- Ag2Cu (space group P4/nmm), Pb substituting for Ag (13-fold site), 1 in 16: r2SCAN mean density of states in a window of roughly ±0.4 eV centred on EF 0.274 states/eV per atom
- 1T-VS₂, F_S, 12.5% F doping: r²SCAN+D3(BJ) mean density of states in a window of roughly ±0.4 eV centred on EF 0.306 states/eV per atom, spin polarization near the Fermi level 83.56 %, net spin magnetization integrated over the cell 5 μ_B, maximum spin magnetic moment on a single atom 1.417 μ_B
- D019 Mn₃Ge, W_Ge, site fraction 1/6: r2SCAN mean density of states in a window of roughly ±0.4 eV centred on EF 0.725 states/eV per atom, spin polarization near the Fermi level -27.40 %, net spin magnetization integrated over the cell 58.18 μ_B, maximum spin magnetic moment on a single atom 3.418 μ_B
- orthorhombic Sr₂PdNi₃Ge₄ (space group C222), As_Ge (site 1 of 3), site fraction 1/12: r2SCAN mean density of states in a window of roughly ±0.4 eV centred on EF 0.549 states/eV per atom